Calculated properties

With DFT (PBEsol), we obtain for W self-diffusion along the Σ17 (530)[001] symmetric tilt grain boundary in bcc W (remark: the same calculation in r2SCAN missed its lab check) an activation energy including any defect formation (along [001]) of 2.85 eV, an activation energy including any defect formation (along [3-50]) of 2.85 eV and an activation energy in the easiest direction minus the bulk's of -2.30 eV.

With RPBE//rev-vdW-DF2, we obtain for N$_2$ on Hf/N-terminated HfN(100) (remark: the same calculation in rev-vdW-DF2 missed its lab check on binding energies; the program warned about an electronic state) a harmonic free energy of adsorption at 10 Pa (200 °C) of 0.71 eV, a harmonic free energy of adsorption at 10 Pa (300 °C) of 0.92 eV and a harmonic free energy of adsorption at 10 Pa (400 °C) of 1.13 eV.

Calculations on subsurface interstitial H under the Rh(111) surface (1.8 H atoms/nm², most stable site 2.15 to 4.3 Å deep) with RPBE on rescaled rev-vdW-DF2 geometries (remark: the same calculation in rev-vdW-DF2 missed its lab check on pure metals) yield an absorption energy (H taken from gaseous ½ H2, negative if exothermic) of 0.42 eV and an energy relative to H on the surface of 0.80 eV.

Calculations on the gas-phase dissociation Rh(cod)⁺ → Rh + cod⁺ (cod: 1,5-cyclooctadiene) with ωB97M-V//ωB97X-D3(BJ) (remark: not checked against measurements; a ground state's spin is unsure; an atom's spin-orbit lowering may be too small) yield a dissociation energy at 0 K of 5.33 eV.

With scalar-relativistic MP2, we obtain for the isolated neutral Ge–Y diatomic system (lowest electronic state found, relative to the separated-atom limit) (remark: not checked against measurements) an interaction energy (1.5 Å apart) of 18.12 eV, an interaction energy (1.8 Å apart) of 3.912 eV, an interaction energy (2 Å apart) of 0.391 eV and an interaction energy (2.2 Å apart) of -1.024 eV.

Calculations on the point defect B$_{Ga}$ in corundum-type gallium sesquioxide (charge q = 0, with off-site relaxation of B, n$_{def}$ = 1×10²⁰ cm⁻³) with PBEsol (partly with r²SCAN force constants) + T-matrix and Boltzmann transport (remark: the same calculation in r2SCAN missed its lab check; the change in the bonds probably reaches beyond the atoms calculated) yield a mean phonon-defect scattering rate from the force-constant change alone (1.5 THz) of 2.9 ns⁻¹, a mean phonon-defect scattering rate from the force-constant change alone (2 THz) of 11 ns⁻¹, a mean phonon-defect scattering rate from the force-constant change alone (3 THz) of 130 ns⁻¹, a mean phonon-defect scattering rate from the force-constant change alone (4 THz) of 100 ns⁻¹, a mean phonon-defect scattering rate from the force-constant change alone (6 THz) of 120 ns⁻¹ and a mean phonon-defect scattering rate from the force-constant change alone (8 THz) of 130 ns⁻¹.

Calculations on the gas-phase dissociative ionization e⁻ + AlMe2(SiH3) → AlMe2 + SiH3⁺ + 2 e⁻ with B2GP-PLYP-D3(BJ)//ωB97X-D3(BJ) (remark: not checked against measurements) yield a thermochemical threshold energy at 0 K of 10.98 eV.

With ωB97M-V/SMD//B3LYP-D4 with 12 explicit outer waters plus a DLPNO-CCSD(T) correction found without them, we obtain for the reaction of [Zn(NH$_3$)$_2$(H$_2$O)$_4$]²⁺ with NH$_3$ in water to give [Zn(NH$_3$)$_3$(H$_2$O)$_3$]²⁺ and H$_2$O (remark: the same calculation in ωB97M-V/SMD missed its lab check; the method's mean absolute error on like measurements is 2.3 log units) a log10 of the binding constant at 25 °C of 3.0.